{"compound": "TaC(100) (clean surface)", "system": "surface Ta atom (bonded to 5 C; 0.2 Å below the surface's top heavy atom; one of 13 alike)", "method": "RPBE ΔSCF on r2SCAN+rVV10 geometries", "remark": "its lab check passed, but had no case like this", "XPS chemical shift of Ta 4f7/2 from the substrate component [eV]": -0.12}
{"compound": "a single Cu adatom at a B step (with a triangular microfacet), with Mg in every second site of its edge, of Cu(111)", "method": "transition-state theory on r2SCAN+rVV10", "remark": "this method missed its lab check on barriers; the adatom is metastable, as it's lower once it enters or rearranges the surface; the added element's arrangement is assumed; only a scale, as the barrier is under 3 kT", "per-path rate constant for adatom hopping on the terrace at 25 °C [s⁻¹]": 1.3e+11, "per-path rate constant for adatom hopping on the terrace at 100 °C [s⁻¹]": 2.2e+11, "per-path rate constant for adatom hopping on the terrace at 250 °C [s⁻¹]": 4.2e+11, "per-path rate constant for adatom hopping on the terrace at 400 °C [s⁻¹]": 5.9e+11}
{"compound": "heavily doped β-Ga2O3 (C2/m) in which Si occupies 1.67% of the Ga positions (N_Si = 6.3×10²⁰ cm⁻³)", "system": "uncharged dopants in a regular array, each next to 4 oxygen atoms, r2SCAN lattice as before doping, SOC ignored", "method": "LAK on r2SCAN geometries", "remark": "the same calculation in HSE06 missed its lab check", "calculated Eg(charged) − Eg(neutral) for the undoped host with as many extra electrons in jellium [eV]": -0.003, "absorption-edge upshift ΔE (undoped host + jellium, same electron concentration n) [eV]": 0.826, "optical effective mass of the undoped host with the same number of electrons added in a jellium background [m_e]": 0.393, "unscreened plasma frequency of the undoped host with the same number of electrons in a jellium background [eV]": 1.49}
{"compound": "hafnium disilicide", "space_group": "No. 63", "system": "C_Si, Wyckoff 4c site of Si, shortest interatomic distance 2.58 Å (to Si)", "method": "RPBE", "remark": "not checked against measurements", "relative formation energy of C (most stable site = 0) under extreme Hf-rich conditions, at which a native defect forms at no energy cost [eV]": 1.15, "relative formation energy of C (most stable site = 0) under extreme Si-rich conditions, at which a native defect forms at no energy cost [eV]": 2.09, "ΔEf relative to the most stable C site (midpoint chemical potentials) [eV]": 1.15}
{"compound": "NH3 on Al3Sc(111) with mixed Al/Sc termination", "system": "surface cell area 1.16 nm²", "method": "rev-vdW-DF2", "remark": "not checked against measurements; at best metastable in rev-vdW-DF2; a forced packing, past saturation", "E_ads per adsorbate at 6.0 nm⁻² (average, negative = bound) [eV]": -0.48}
{"compound": "one Ni atom on free-standing graphene with a six-atom hole (one ring) whose 6 rim atoms are replaced by O", "method": "RPBE on r2SCAN+rVV10 geometries", "remark": "not checked against measurements; the saddle is unconfirmed; assumes that the spin changes freely", "out-of-plane migration barrier through the layer from the landing site [eV]": 1.26, "ΔE‡ for passage through the sheet from the most stable site [eV]": 0.93}
{"compound": "amorphous InGaZnO4 cooled from the melt at 3 K/ps", "system": "metal with a share of the trapped electrons at interstitial H (charge -1; with two electrons trapped on metals)", "method": "r2SCAN ΔSCF", "remark": "not checked against measurements; a learned potential made the glass; without the cell's charged background, about 0.2 eV higher per unit of positive charge; some sites may ionize in a larger cell; most sites include a lasting rearrangement of the glass; most sites are probably less stable than at charge +1", "Ga 2p ⟨ΔEb⟩ over 10 Ga sites (zero at the mean Ga binding energy of the film without defects) [eV]": -0.44, "Ga 2p BE shift vs. the defect-free film's Ga mean (lowest of 10 Ga sites) [eV]": -1.09, "XPS binding-energy shift of Ga 2p from the gallium average in the defect-free film (highest value among 10 sites where the probed atom is Ga) [eV]": -0.07, "Zn 2p ⟨ΔEb⟩ over 5 Zn sites (zero at the mean Zn binding energy of the film without defects) [eV]": 0.01, "Zn 2p BE shift vs. the defect-free film's Zn mean (lowest of 5 Zn sites) [eV]": -0.18, "XPS binding-energy shift of Zn 2p from the zinc average in the defect-free film (highest value among 5 sites where the probed atom is Zn) [eV]": 0.12}
{"compound": "P-doped silica glass (PSG, atomic P/Si = 1/8, Si32P4O74 supercell)", "system": "one He atom, min.-energy site, 1 cell, d(center–nearest atom) = 3.04 Å in pristine glass, min. contact d(He···O) = 3.08 Å", "method": "rev-vdW-DF2 on r2SCAN+rVV10 geometries", "remark": "not checked against measurements; the glass is a bond-switching model", "solution energy E_sol (gas-phase reference, negative = bound) [eV]": -0.08}
{"compound": "clean (100)-oriented TiN surface", "system": "reaction Mo(NtBu)2(NMe2)2 → Mo(NtBu)2(NMe2)* + NMe2* (Mo(NtBu)2(NMe2)2 = bis(tert-butylimido)bis(dimethylamido)molybdenum) at a full inhibitor layer of butanal (bound by butanal → C4H7O* + ½ H2; 5.6 per nm²), less one molecule per cell,, at a gas pressure of 10 Pa, in a 1.78 nm² simulation cell", "method": "transition-state theory on r2SCAN+rVV10", "remark": "not checked against measurements; a product has no bond to the surface, and might desorb; an unconfirmed saddle; the product can fall back, so it assumes a further step that takes 1 s; with estimated vibrations", "base-10 logarithm of the per-site net rate in s⁻¹ at 150 °C, assuming no competing reactions": -23.2, "base-10 logarithm of the per-site net rate in s⁻¹ at 250 °C, assuming no competing reactions": -20.9, "base-10 logarithm of the per-site net rate in s⁻¹ at 350 °C, assuming no competing reactions": -20.5}
{"compound": "amorphous In-Ga-Zn-O (In:Ga:Zn = 1:1:2)", "system": "O atom (bonded to 1 In and 2 Zn; 3.49 Å from the defect) at interstitial H (charge +1; as a hydroxyl; nearest metals In at 2.5 Å, Zn at 2.5 Å, In at 2.7 Å, In at 2.7 Å and Zn at 2.7 Å)", "method": "LAK on r2SCAN geometries", "remark": "such values missed their lab check; a learned potential made the glass", "NQCC C_Q for ¹⁷O [MHz]": -1.84}
{"compound": "gas-phase reaction PH2(tBu) + H2O → PH2(OH) + isobutane", "method": "ωB97M(2)//PBE0-D3(BJ)", "remark": "not checked against measurements", "molar enthalpy of reaction, Δ_rH_m, at 298 K [kJ mol⁻¹]": -4.7}
{"compound": "gas-phase reaction WF6 + SiCl(OSiH3)3 → WClF5 + SiF(OSiH3)3", "system": "second reactant: a molecular model of a chloride; surface modeled: silica", "method": "PBE0-D3(BJ)//ωB97X-D3(BJ)", "remark": "not checked against measurements", "enthalpic barrier at 298 K from infinitely separated reactants along the singlet reaction path [kJ mol⁻¹]": 121.4}
{"compound": "metal-insulator-metal stack of monoclinic (010) HfO2 with (001) TiN electrodes and an additional oxygen dose of 3.7 × 10¹⁴ atoms/cm²", "system": "N atom (bonded to 5 Ti at 2.03 to 2.22 Å; in the electrode's outer plane) in a stack", "method": "PBEsol ΔSCF on r2SCAN geometries", "remark": "atoms' shifts narrowly missed their lab check; one small model of the interface", "EB(N 1s) relative to EF, calibrated to one measured peak [eV]": 396.77, "ΔBE (N 1s, vs. electrode-interior mean) [eV]": -0.61, "nitrogen 1s binding energy shift excluding final-state screening, measured from the average line inside the electrode [eV]": -0.56, "final-state term of ΔEB(N 1s) relative to the mean EB in the electrode interior [eV]": -0.05}
{"compound": "Sc-doped wurtzite GaN with Sc on 66.7% of cation sites", "system": "0 GPa, Sc32Ga16N48 quasirandom supercell, single configuration", "method": "HSE06", "lattice parameter a [Å]": 3.550, "unit-cell parameter c [Å]": 4.648}
{"compound": "F-43m InAs with [Y_In] = 1.1×10²¹ cm⁻³ (6.25% of In sites)", "system": "neutral dopant repeated periodically, cell clamped at the dopant-free r2SCAN+rVV10 lattice, SO coupling ignored", "method": "HSE06 on r2SCAN geometries", "remark": "not checked against measurements", "CB velocity ratio (doped/undoped, corrected for zone folding, at the EF expected for 1 e⁻ per dopant)": 1.02, "conduction-band spectral weight after unfolding, at the energy one electron per impurity atom would reach [%]": 85, "contribution of yttrium orbitals to the conduction band at the hypothetical Fermi surface for one electron per dopant [%]": 4.2, "host CB weight on the substitution site before doping (at EF for one electron per dopant) [%]": 3.3}
{"compound": "surface dissociation step AlF2* + * → AlF* + F* on Al/Rh-terminated RhAl(110)", "method": "r2SCAN+rVV10//rev-vdW-DF2", "remark": "this method puts whole depositions too far uphill", "ΔE_rxn (species adsorbed separately) [eV]": 0.71}
{"compound": "clean Mo(110) surface", "system": "O atom (bonded to 3 Mo of the surface; one of 2 alike) of reacted RuO4 (split into ORu (on Mo) and 3 × O (on Mo)), adsorbate coverage of 0.89 per nm²", "method": "RPBE ΔSCF on r2SCAN+rVV10 geometries", "remark": "not checked against measurements; other products may be lower", "O 1s binding energy shift relative to O bonded to Ru in gas-phase RuO4 (work function of the adsorbate-free surface added) [eV]": -4.48}
{"compound": "BH2F* → BH2* + F* on Rh(211)", "method": "rev-vdW-DF2", "remark": "this method missed its lab check; only an estimate, as no saddle converged", "energy barrier for the surface reaction from the adsorbed initial state [eV]": 2.10, "transition-state energy referenced to the vapor-phase reactant [eV]": 0.03}
{"compound": "4H-SiC", "space_group": "P63mc", "system": "interstitial Fe, 4H polytype, charge 0, spin 1, about C3v symmetry, nucleus: C with 1 Fe at 1.83 Å and 4 Si at 1.84 to 2.05 Å, 1.83 Å from the atom with the most spin", "method": "r2SCAN on HSE06 geometries", "remark": "in a test radical the isotropic part was over 25% off the all-electron value", "¹³C isotropic hyperfine parameter a_iso [MHz]": 8.67, "b(¹³C) (where A∥ = a + 2b) [MHz]": -4.86}
{"compound": "clean W(110) surface", "system": "bis(cyclopentadienyl)dimethylhafnium adsorbed on a full inhibitor layer of (dimethylamino)trimethylsilane (bound by SiMe3(NMe2) → SiC5H14N* + ½ H2; 2.0 per nm²), less one molecule per cell,, 1.48 nm² supercell", "method": "transition-state theory on optB88-vdW//r2SCAN+rVV10", "remark": "not checked against measurements; with estimated vibrations", "kB T² d ln k_des/dT for molecular desorption at 250 °C [eV]": 1.70, "log10 of the molecular desorption rate constant in s⁻¹ at 150 °C": 0.0, "log10 of the molecular desorption rate constant in s⁻¹ at 250 °C": 3.9, "log10 of the molecular desorption rate constant in s⁻¹ at 350 °C": 6.5}
{"compound": "the aqueous conversion of [Ti(C7H4O3)(OH)2(H2O)2] (distorted octahedral, singlet, ligand bound by 1 carboxyl O and 1 phenolic O) to [Ti(C7H5O3)(OH)3] (trigonal bipyramidal, singlet, ligand bound by 1 carboxyl O and 1 phenolic O, protonated at carboxyl O)", "system": "balanced by liquid water; ligand, in any protonation state: salicylate", "method": "PBE0-D3(BJ)/SMD//B3LYP-D4 with no outer waters", "remark": "not checked against measurements", "standard Gibbs free energy change at 25 °C [kJ mol⁻¹]": 4.3}
{"compound": "heavily doped InP (F-43m) with 3.7% substitution of In by Ge ([Ge] = 7.3×10²⁰ cm⁻³)", "system": "neutral dopant repeated periodically, cell clamped at the dopant-free r2SCAN+rVV10 lattice, SO coupling ignored", "method": "LAK on r2SCAN geometries", "remark": "not checked against measurements; its carriers are neither clearly free nor bound; the conduction band edge is ill-defined", "change in energy on doping of the lowest level arising from the conduction band edge splitting [eV]": -0.453, "unfolded spectral weight of the lowest component of the split conduction band minimum [%]": 44, "doping-induced energy shift of the second level from the bottom of the split CB edge manifold [eV]": 0.209, "unfolding weight of the second CBM sublevel in order of increasing energy [%]": 55}
{"compound": "clean Ru(0001) surface", "system": "reaction APTES → C9H22NO3Si* + H* (by C-H scission; APTES = (3-aminopropyl)triethoxysilane), 1.01 nm² supercell", "method": "RPBE//r2SCAN+rVV10", "remark": "r2SCAN+rVV10 missed its lab check on barriers; crowded by its periodic images", "activation barrier relative to the adsorbed state [eV]": 0.69, "apparent barrier (transition state vs. separated reactants) [eV]": 1.34}
{"compound": "gaseous Ta(NMe2)", "system": "name: (dimethylamido)tantalum", "method": "ωB97M-V without VV10//ωB97X-D3(BJ)", "remark": "not checked against measurements", "mean electronic polarisability at zero frequency [Å³]": 17.4}